{"formula": "bare Mo(110)", "case": "reaction MoCl5 → MoCl4* + Cl* at a full inhibitor layer of 1-hexyne (bound by BuCCH → C6H9* + ½ H2; 5.9 per nm²), less one molecule per cell,, 1.54 nm² cell, gas at 10 Pa", "xc": "transition-state theory on optB88-vdW//r2SCAN+rVV10", "remark": "not checked against measurements; from a constrained structure, not a true saddle; other bonds change too; the inhibitors move aside, over an unknown barrier; the rate leaves out the wait in a deeper state, so may be far too fast; the top may be a constrained point on the way into the layer; with estimated vibrations", "decadic logarithm of the reverse reaction rate constant, k in s⁻¹, at 400 °C": 4.6}
{"formula": "AlHF2 adsorbed on the Al/Ir-terminated IrAl(110) surface", "xc": "rev-vdW-DF2", "remark": "a bond is so stretched that an adsorbate may be little more than its pieces", "d(Al_ads–Ir_surf), shortest [angstrom]": 2.45, "d_min(Al_ads-Al_surf) [angstrom]": 2.72, "d(F_ads–Al_surf), shortest [angstrom]": 1.93, "d(H_ads–Ir_surf), shortest [angstrom]": 1.64, "largest Al-F bond length inside the adsorbate [angstrom]": 1.80}
{"formula": "CHCHCCHO on the (111) surface of copper", "xc": "RPBE//rev-vdW-DF2", "remark": "the same calculation in rev-vdW-DF2 missed its lab check", "formation energy taking CH4(g), H2O(g) and H2(g) as reference states [eV]": 7.64}
{"formula": "SiH3N(CH3)2 adsorbate on Ru/Si-terminated RuSi(110) in the CsCl structure", "xc": "rev-vdW-DF2", "ΔE_ZPE,ads [eV]": 0.01, "Bader net charge Q_ads [e]": -0.01, "ΔWF on adsorption, 0.97 nm² per adsorbate [eV]": -1.21, "harmonic ν_max of the adsorbate [cm^-1]": 3038}
{"formula": "non-polar orthorhombic (Pbcn) Hf0.5Zr0.5O2 with Ti on 18.8% of the cation sites", "case": "stress-free, one quasi-random Hf13Zr13Ti6O64 cell", "xc": "r²SCAN", "remark": "not checked against measurements", "pseudocubic short-axis length [angstrom]": 4.879, "intermediate pseudocubic lattice parameter [angstrom]": 5.162, "longest cell edge in the pseudocubic setting [angstrom]": 5.686}
{"formula": "gas-phase dissociative electron attachment e⁻ + WO2(OH)(OtBu) → WO2(OtBu) + OH⁻", "xc": "B2GP-PLYP-D3(BJ)//ωB97X-D3(BJ)", "remark": "not checked against measurements", "thermochemical reaction threshold ΔE(0 K) [eV]": 3.42}
{"formula": "BaRh2P2", "sg": "I4/mmm", "case": "r2SCAN structure", "xc": "PBEsol + Boltzmann transport with a constant mean free path", "remark": "the same calculation in r2SCAN missed its lab check", "295 K Hall concentration (unsigned, from the mean Hall coefficient) [×10²² cm⁻³]": 5.91, "carrier Hall mobility normalised to a mean free path of 1 nm at 295 K [cm²/Vs]": 0.785}
{"formula": "antipolar o-ZrO2 (100) film (Pbca, freestanding, 4 cation layers thick)", "case": "indexed on a 10.1 × 5.3 × 5.1 Å cell, bare", "xc": "HSE06 on r2SCAN+rVV10 geometries", "remark": "not checked against measurements; the k-mesh can miss a band edge", "mean electron affinity χ of the two faces, referenced to the bulk conduction band minimum [eV]": 3.03}
{"formula": "Cu_1 on Hf(0001)", "xc": "transition-state theory on r2SCAN+rVV10 with PBEsol's prefactor", "remark": "this method missed its lab check on barriers; the slab's magnetism may be an artefact", "adatom hop rate per path along the easy diffusion direction at 25 °C [s⁻¹]": 2.7e+10, "adatom hop rate per path along the easy diffusion direction at 100 °C [s⁻¹]": 6.3e+10}
{"formula": "SiCl2N(CH3)2* → N(CH3)2* + SiCl2* on Si-terminated Mo3Si(110)", "xc": "rev-vdW-DF2", "remark": "this method missed its lab check", "activation energy from the adsorbed reactant [eV]": 0.62}
{"formula": "ZnO", "case": "Cu replacing Zn, charge 0, spin 1/2, about Cs symmetry, nucleus: Cu with 4 O at 1.89 to 2.01 Å, part of the defect and with the most spin", "xc": "PBEsol on HSE06 geometries", "remark": "transition-metal guests' couplings missed their lab check; not a gapped ground state in this method; its structure isn't quite that of the measured centre; the orbital term is left out, and may be large", "dipolar ⁶³Cu hyperfine coupling A_dip (A∥ = A_iso + 2A_dip) [MHz]": 184}
{"formula": "glassy In2O3", "case": "O atom (bonded to 4 In; 3.82 Å from the defect) at an O vacancy (charge 0; the missing O was bonded to 4 In; nearest metals In at 2.0 Å, In at 2.0 Å, In at 2.4 Å, In at 2.7 Å and In at 4.0 Å)", "xc": "r²SCAN", "remark": "such values missed their lab check; a learned potential made the glass; it may ionize in a larger cell", "¹⁷O quadrupolar coupling constant C_Q [MHz]": -2.36, "quadrupolar asymmetry parameter η_Q": 0.56}
{"formula": "ion-pair production in the gas phase (e + MoCl2(CO)3 → CO⁺ + MoCl2(CO)2⁻ + e)", "xc": "ωB97M-V//ωB97X-D3(BJ)", "remark": "not checked against measurements; a ground state's spin is unsure", "thermochemical reaction threshold ΔE(0 K) [eV]": 12.24}
{"formula": "Co(0001) surface, no adsorbates or surface termination groups", "case": "reaction SiMe3* → SiMe2* + Me* (further dissociation; following SiMe3(NMe2) → SiMe3* + NMe2*; the grafted Si is bonded to three Co of the surface), 0.84 nm² cell", "xc": "transition-state theory on rev-vdW-DF2//r2SCAN+rVV10", "remark": "not checked against measurements", "log₁₀ of the first-order rate constant for barrier crossing at 100 °C, in s⁻¹": 7.0, "log₁₀ of the first-order rate constant for barrier crossing at 200 °C, in s⁻¹": 8.1, "log₁₀ of the first-order rate constant for barrier crossing at 300 °C, in s⁻¹": 8.8, "log₁₀ of the first-order rate constant for barrier crossing at 400 °C, in s⁻¹": 9.3}
{"formula": "TiO2(101) (anatase, clean surface)", "case": "ordered monolayer of the thiol C8H18S (R-SH → RS* + H*, R = octyl, H* on a surface anion), 3.45 molecules per nm², 2 per cell", "xc": "BEEF-vdW on rev-vdW-DF2 geometries", "remark": "this kind of calculation missed its lab check; such changes were mostly too negative; protons moved, so the layer isn't quite the equation's product", "coating-induced vacuum level shift without band bending [eV]": -1.53}
{"formula": "gas-phase dissociation SnMe2(OH)⁺ → SnMe2⁺ + OH", "xc": "ωB97M-V//ωB97X-D3(BJ)", "remark": "not checked against measurements", "energy of dissociation at 0 K [eV]": 3.86}
{"formula": "rhombohedral ZnInGaO4", "sg": "R3m, #160", "case": "Ge replacing Zn, with the pure elements as reservoirs", "xc": "r2SCAN with HSE06 band edges", "remark": "not checked against measurements", "defect formation energy at mid-gap [eV]": -1.94, "stable charge state q at midgap E_F [e]": 2}
{"formula": "gaseous Mo(cod)(CO)3⁻", "case": "doublet, anion of: tricarbonyl(1,5-cyclooctadiene)molybdenum", "xc": "ωB97X-D3(BJ)", "zero-point vibrational energy (ZPVE) [eV]": 5.627}
{"formula": "amorphous 3:2:1 indium-gallium-zinc oxide", "case": "O atom (bonded to 2 Ga and 1 Zn at 1.84 to 1.89 Å), defect-free, quenched sample 2", "xc": "r2SCAN with semicore states", "remark": "such values missed their lab check; a learned potential made the glass", "¹⁷O quadrupolar coupling constant C_Q [MHz]": 4.89}
{"formula": "monoclinic (P21/c) ZrO2 with Te on 6.25% of the cation sites", "case": "stress-free, one quasi-random Zr30Te2O64 cell", "xc": "r²SCAN", "mean strain-clamped static permittivity, electronic plus ionic": 21.0, "minimum principal value of the static relative permittivity tensor at fixed strain": 17.7, "intermediate principal static κ at fixed strain": 22.3, "maximum principal value of the clamped static dielectric tensor (constant strain)": 22.9}
{"formula": "hydrogenated amorphous carbon (a-C:H, 36 at.% H, C96H54 cell)", "case": "one Ar atom, at one cell's bottleneck, in a ring of 27 C atoms, centred 1.47 Å from the nearest atom of the undisturbed glass, closest contact Ar to H 2.23 Å, at the transition state", "xc": "r2SCAN+rVV10", "remark": "the glass is a bond-switching model", "Bader effective charge of argon [e]": -0.02, "max. glass-atom displacement [angstrom]": 0.91, "host strain energy [eV]": 1.00}
{"formula": "gaseous SiF2Br2", "case": "name: dibromodifluorosilane", "xc": "r2SCAN-D4//ωB97X-D3(BJ)", "remark": "not checked against measurements", "adiabatic electron affinity [eV]": 1.06, "negative-ion vertical detachment energy [eV]": 2.90}
{"formula": "N on O's site in amorphous In-Ga-Zn oxide (In:Ga:Zn = 1:3:2)", "case": "at an O site originally bonded to Ga at 1.79 Å, Zn at 1.94 Å, Zn at 2.10 Å, In at 2.41 Å, Fermi level at the conduction band minimum, against ½N2 and ½O2", "xc": "HISS", "remark": "a learned potential made the glass; not checked against measurements, and a related check on crystals missed; one site in one model", "charged-state formation energy (q = -1) [eV]": 3.75}
{"formula": "clean Co(0001) compared with amorphous SiO2 with an OH density of 4.1 nm⁻²", "case": "initial uptake of (ethylcyclopentadienyl)(pyrrolyl)ruthenium with no inhibitor, precursor at 10 Pa", "xc": "transition-state theory on rev-vdW-DF2//r2SCAN+rVV10 (no better than guessing on published processes)", "remark": "this method missed its lab check on sticking probabilities; first steps on ideal surfaces, not a film's selectivity; one patch of a glass that a learned potential made; the limits are for a further step that takes 1 s or no time; the slab has a lower form; this approach missed its lab check on selectivity; uptake on Co(0001) may be too high; uptake on SiO2 is rough", "log10 uptake-rate ratio, Co(0001) over SiO2, at 150 °C (lower bound)": 0.0, "orders of magnitude by which uptake on Co(0001) is faster than on SiO2 at 150 °C, upper limit": 6.9}
{"formula": "cubic CaF2", "case": "Sn replacing Ca", "xc": "r2SCAN with HSE06 band edges", "remark": "a further charge may be stable", "q_max (stable charge states) [e]": 2, "lowest stable charge state [e]": -4}
{"formula": "gas-phase reaction AuMe(NH3) → AuMe + NH3", "xc": "a collision-limit estimate on PBE0-D3(BJ)", "remark": "not checked against measurements", "log10 of an upper bound on the high-pressure rate constant in s⁻¹ at 200 °C": 3.6, "log10 of an upper bound on the high-pressure rate constant in s⁻¹ at 300 °C": 5.9, "log10 of an upper bound on the high-pressure rate constant in s⁻¹ at 400 °C": 7.6}
{"formula": "amorphous In-Ga-Zn oxide (In:Ga:Zn = 3:1:1)", "case": "O atom (bonded to 1 In and 3 Zn; 2.96 Å from the defect) at an O vacancy holding one H (charge -1; as H on metal; the missing O was bonded to 2 In and 2 Zn; nearest metals Zn at 2.0 Å, In at 2.3 Å, In at 2.4 Å, Ga at 2.5 Å and Zn at 2.6 Å)", "xc": "LAK on r2SCAN geometries", "remark": "such values missed their lab check; a learned potential made the glass; it may ionize in a larger cell; metals trap two of the electrons, and in HSE06 such forms are almost never as stable as charge +1", "¹⁷O quadrupolar coupling constant C_Q [MHz]": 2.55}
{"formula": "reactant complex of the gas-phase insertion TiCpCl3 + SiCl2 → Ti(SiCl3)CpCl2", "case": "singlet", "xc": "ωB97M-V//ωB97X-D3(BJ)", "remark": "not checked against measurements", "H − H(separated reactants) at 298 K [kJ mol⁻¹]": -30.1}
{"formula": "a-Al2O3/a-InGaZn4O7 interface with a nearby oxygen vacancy", "case": "2.6 Å into the amorphous InGaZn4O7 from interface 2, total charge 0, reaction: the O vacancy + H2 → 2 H on its cations", "xc": "r²SCAN", "remark": "one path at one site in one model; not checked against measurements", "reverse energy barrier [eV]": 1.20}
{"formula": "P21/c monoclinic Hf0.5Zr0.5O2 with 6.25% La and 3.12% Si cation-site substitution and 1.56% compensating O-site vacancies", "case": "stress-free, one quasi-random Zr15Hf14La2SiO63 cell", "xc": "r²SCAN", "remark": "not checked against measurements", "pseudocubic short-axis length [angstrom]": 5.192, "intermediate pseudocubic lattice parameter [angstrom]": 5.206, "longest cell edge in the pseudocubic setting [angstrom]": 5.374}
{"formula": "polar o-ZrO2 with 6.25% of the cations replaced by Y and 1.56% of the O sites left vacant as compensation", "case": "(111) film at -1% biaxial strain, one quasi-random Zr30Y2O63 cell, uniform polarization reversal with the polar and spacer layers swapping roles", "xc": "r2SCAN+rVV10", "remark": "not checked against measurements", "polarization switching barrier [meV per formula unit]": 34.2, "relative energy of the reversed state (initial state = 0, dopants not redistributed) [meV per formula unit]": 17.9, "½ΔP on switching, c-axis component [μC cm⁻²]": 49.8, "spontaneous polarization P_s perpendicular to the film plane [μC cm⁻²]": 29.3}
{"formula": "trigonal Ta2N", "sg": "P-31m, #162", "case": "one F atom captured by the Ta monovacancy, F next to 3 Ta and 3 N", "xc": "r2SCAN+rVV10 on rescaled r2SCAN geometries", "remark": "not checked against measurements", "interstitial F–vacancy binding energy without zero-point correction (positive = attractive) [eV]": 2.56, "F–vacancy binding energy (relative to interstitial F, positive for attraction, with r2SCAN ZPE correction) [eV]": 2.58}